DFT results

According to r2SCAN+rVV10 on rescaled rev-vdW-DF2 geometries, Ni substituting for one Si atom at a depth of 2.6 Å in Si-terminated RhSi(011) (MnP structure) (axis convention b < a < c) (remark: the same calculation in rev-vdW-DF2 missed its lab check on pure metals) has a substitutional defect formation energy E<sub>f</sub> (μ_Ni from ferromagnetic bulk Ni, μ_Si from bulk Si) of 2.86 eV and an energy of the impurity at this site relative to the same kind of site 4.2 Å deep (negative means more stable here) of -0.03 eV.

According to RPBE//rev-vdW-DF2, CH<sub>3</sub>CH(CH<sub>3</sub>)N* → CH<sub>3</sub>C(CH<sub>3</sub>)N* + H* on Al/Ni-terminated NiAl(110) has a reaction barrier measured from the adsorbed reactant of 1.00 eV.

At the r2SCAN+rVV10 level, a C atom (bonded to 3 H and C) of gaseous tricarbonyl(methylcyclopentadienyl)manganese (Mn(MeCp)(CO)3) (isolated molecule) shows a d_C-H of 1.09 Å and a d(C–C) of 1.49 Å.

According to HSE06 on r2SCAN+rVV10 geometries, a parallel bilayer of CdI2-type CaCl2 on InSe in AbbA CaB stacking (sites lettered from the bottom, anions in capitals, strained to a common lattice) (remark: not checked against measurements) has a valence band edge E<sub>v</sub> relative to the upper vacuum level (at fractional position 0.22 along the line from Γ to K) of -6.413 eV, a contribution of layer 1 from the bottom to the valence band maximum of 98 %, a contribution of layer 2 from the bottom to the valence band maximum of 2 %, an E<sub>CBM</sub> at Γ w.r.t. the vacuum above the top surface of -4.083 eV, a projected weight of the lowest-energy conduction band state on layer 1 from the bottom of 98 % and a projected weight of the lowest-energy conduction band state on layer 2 from the bottom of 2 %.

At the r2SCAN + a Boltzmann-Landauer line model level, a polycrystalline C11b MoSi2 interconnect line with a 1 nm nonconducting liner (AR = 2 (depth/width), T = 295 K, fully diffuse walls (p = 0), grain size equal to line width) (remark: not checked against measurements; some of the line model's inputs missed their lab checks; the grain boundaries' resistance may depend on the cell; the grain boundaries' resistance may not be converged) shows a line resistance per unit length at 8 nm trench width of 66000 Ω/μm, a line resistance per unit length at 10 nm trench width of 29600 Ω/μm, a line resistance per unit length at 15 nm trench width of 7530 Ω/μm, a line resistance per unit length at 20 nm trench width of 2990 Ω/μm, a line resistance per unit length at 50 nm trench width of 186 Ω/μm and a line resistance per unit length at 12 nm trench width of 15800 Ω/μm.

According to RPBE ΔSCF on r2SCAN+rVV10 geometries, a surface Mo atom (bonded to 10 Mo, and to Ga of the adsorbate; 0.1 Å above the adsorbate-free surface's top heavy atom; one of 3 alike) beside reacted GaCl3 (split into Ga (on Mo) and 3 × Cl (on Mo)) on pristine Mo(110) (at a coverage of 0.89/nm²) (remark: its lab check passed, but had no case like this; other products may be lower) has a Mo 3d5/2 binding energy (referenced to the Fermi level, calibrated to one measured line) of 227.69 eV and a Mo 3d5/2 relative binding energy (substrate line set to zero) of -0.21 eV.

According to harmonic transition-state theory on r2SCAN+rVV10//rev-vdW-DF2, *CH<sub>2</sub>CHCH<sub>2</sub> + *O → *CH<sub>2</sub>CCH<sub>2</sub> + *OH on Ir(211) (remark: the same calculation in rev-vdW-DF2 missed its lab check on barriers; a much lower path may exist) has a log10 of the site-normalized forward rate constant in s⁻¹ at unit coverages, 200 °C of -10.5, a log10 of the site-normalized forward rate constant in s⁻¹ at unit coverages, 300 °C of -6.5, a log10 of the site-normalized forward rate constant in s⁻¹ at unit coverages, 400 °C of -3.7 and a log10(k<sub>rev</sub>/s⁻¹) at 300 °C, per site at unit coverages of -2.6.

According to r²SCAN, slip by 1/6[11-2] on the (111) plane in CdS (cadmium sulphide) in No. 216 (glide set) (remark: not checked against measurements) has an unstable stacking fault energy γ<sub>usf</sub> with relaxation only normal to the slip plane of 613 mJ/m², a fraction of the full slip at which the generalized stacking fault energy peaks, relaxed only along the normal of 0.5, a maximum restoring stress, relaxation along the plane normal only of 8.51 GPa and a γ-surface energy at the full slip vector, atoms relaxed only perpendicular to the slip plane of -9.7 mJ/m².

At the r²SCAN level, Mg/Ge co-substituted wurtzite GaN with cation-site fractions of 12.5% Mg and 12.5% Ge (stress-free, Ga<sub>36</sub>Mg<sub>6</sub>Ge<sub>6</sub>N<sub>48</sub> SQS supercell, one configuration, monodomain) (remark: not checked against measurements) shows a piezoelectric stress constant e33 of 0.79 C m⁻², a piezoelectric stress constant e31 of -0.41 C m⁻², a piezoelectric stress constant e15 of -0.28 C m⁻² and a piezoelectric modulus e<sub>31</sub>,f of a laterally clamped film of -0.61 C m⁻².

At the HSE level, an O vacancy near the interface of amorphous Al2O3 on amorphous InGaZn4O7 (1.0 Å into the amorphous InGaZn4O7 from interface 1, at a site bonded to 1 Al + 2 Ga + 1 Zn) (remark: one site in one model; one charge is only metastable; the glass itself may hold the carrier; not converged with the cell's size; a lower structure may be missing; this method missed its lab check) shows a (+2/+1) charge transition level above the VBM of amorphous InGaZn<sub>4</sub>O<sub>7</sub> of 3.21 eV, a separation between the amorphous InGaZn<sub>4</sub>O<sub>7</sub> conduction-band edge and the +2/+1 trap level, E<sub>C</sub> − E<sub>t</sub> of -0.74 eV, a (+2/+1) charge transition level above the VBM of amorphous Al<sub>2</sub>O<sub>3</sub> of 3.03 eV, a separation between the amorphous Al<sub>2</sub>O<sub>3</sub> conduction-band edge and the +2/+1 trap level, E<sub>C</sub> − E<sub>t</sub> of 2.40 eV, a (+2/0) charge transition level above the VBM of amorphous InGaZn<sub>4</sub>O<sub>7</sub> of 2.54 eV and a separation between the amorphous InGaZn<sub>4</sub>O<sub>7</sub> conduction-band edge and the +2/0 trap level, E<sub>C</sub> − E<sub>t</sub> of -0.07 eV.

At the DLPNO-CCSD(T)/CBS//B3LYP-D4 plus ωB97M-V/SMD solvation level, the breaking of the silicon-silicon bond in Si(SiH<sub>3</sub>)F<sub>2</sub>-SiH<sub>3</sub> (a molecular model of silicon) by the OH⁻ ion in water (plus 3 explicit H2O, etchant conc. 1 M, proceeding associatively) (remark: this method missed its lab check) shows a product-complex free energy at 25 °C, referenced to the free reactants of -166.2 kJ mol⁻¹.

According to GGA-PBEsol, the band of the Si-H stretch of SiH bonded to four Si (one mode per cell) at the reacting site after the step PH3(g) → PH2* + H* (at an adatom and the nearest rest atom (bare Si and bare Si)) on clean Si(111)-2×2 with adatoms (lateral cell size 1.5 nm²) (remark: not checked against measurements; the product may have lower forms; rough, from few k-points) has an IR intensity per cell summed over both in-plane directions of 0.5 km/mol.

According to r2SCAN-D4//ωB97X-D3(BJ), the gas-phase dissociation Si(OMe)3(OPh) → Si(OMe)2(OPh) + OCH3 (remark: not checked against measurements) has a bond dissociation energy (BDE) at 0 K of 4.97 eV.

According to r2SCAN ΔSCF, an O atom (neighbours Ga at 1.88 Å (which has 5 O), Ga at 2.02 Å (5 O), In at 2.20 Å (6 O), In at 2.23 Å (5 O)) in amorphous In-Ga-O with In:Ga = 1:1 (melt-quench model no. 2, without defects) (remark: not checked against measurements; a learned potential made the glass) has an oxygen 1s core-level binding energy minus its mean value in the film without defects of 0.20 eV.

According to rev-vdW-DF2//r2SCAN+rVV10, the reaction O-H* + MoF6 → O-MoF5* + HF at a full inhibitor layer of bis(dimethylamino)dimethylsilane (bound by SiMe2(NMe2)2 + H* → SiC4H12N* + C2H7N; 2.1 per nm²), less one molecule per cell, on amorphous SiO2 with 4.1 OH per nm² (1.45 nm² cell) (remark: not checked against measurements; one patch of a glass that a learned potential made; the reference layer relaxed to a lower form; the slab has a lower form) has an E<sub>TS</sub> relative to the separated reactants of 0.69 eV, an E(adsorbed products) − E(separated reactants) of -0.12 eV and an E(separated products) − E(separated reactants) of 0.14 eV.

According to RPBE, V<sub>Fe</sub> in bcc iron in No. 229 (lowest-energy structure on the migration pathway) (remark: this method missed its lab check) has a relaxation volume of -1.6 Å^3.